First-principles data

CuNi₂Ca₄C₅ (space group #12)
functional: r²SCAN
states at the Fermi level: 0.18 per eV per atom

Au₃Rh₂La₂ (space group #12)
functional: r²SCAN
states at Fermi level with spin-orbit coupling: 0.42 per eV per atom

Ga₃Pt (space group #63)
functional: r²SCAN
resistivity times mean free path along worst axis: 19.4 ×10⁻¹⁶ Ω m²

Mo4O11 (space group Cc)
functional: r2SCAN+U
electrons per atom (filled shells, Mo 4d): 3.4
band centre from the valence band top (filled shells, Mo 4d): -5.69 eV
electrons per atom (filled shells, O 2p): 4.7
band centre from the valence band top (filled shells, O 2p): -4.45 eV

Ga₆ZnHf (space group #123)
functional: r²SCAN
absorption of a small sphere in water (400 to 700 nm): 7.0 μm²/μm³
absorption of a small sphere in water (700 to 1350 nm): 2.0 μm²/μm³

PdNb₂Ta₂ (space group #139)
functional: r²SCAN
plasma frequency: 4.63 eV
rms Fermi velocity: 4.28 ×10⁵ m/s
resistivity times mean free path: 10.5 ×10⁻¹⁶ Ω m²
lowest plasma frequency: 3.98 eV
highest plasma frequency: 4.93 eV
resistivity times mean free path along best axis: 9.01 ×10⁻¹⁶ Ω m²

AlAgP₂Se₆ (space group #5)
functional: r2SCAN+rVV10
elastic constant (C11): 101 GPa
elastic constant (C12): 39.1 GPa
elastic constant (C13): 5.7 GPa
elastic constant (C22): 102 GPa
elastic constant (C23): 6.7 GPa
elastic constant (C33): 33.8 GPa

Ac2HgIO8 (space group C2/m)
functional: r²SCAN
magnetisation: 0.059 T
spin polarisation at Fermi level: -93 %

C₁₆H₁₇BrN₂O₄ (space group #2)
functional: HSE
theoretical least direct gap: 3.34 eV
theoretical band gap with spin-orbit coupling: 3.31 eV

Pt₄Y₃Ca (space group #6)
functional: r²SCAN
mean Bader charge (Ca): 1.37 e
mean Bader charge (Y): 1.75 e
mean Bader charge (Pt): -1.66 e

C₇H₁₁NO₄ (space group #4)
functional: r2SCAN+rVV10
nearest neighbours (H–O): 0.97 Å
nearest neighbours (C–H): 1.09 Å
nearest neighbours (C–O): 1.24 Å
nearest neighbours (C–N): 1.33 Å

C₁₃H₁₀BrNO₂ (space group #2)
functional: r2SCAN+rVV10
quadrupole coupling size (Br): 549 MHz
highest NQR line (Br): 274 MHz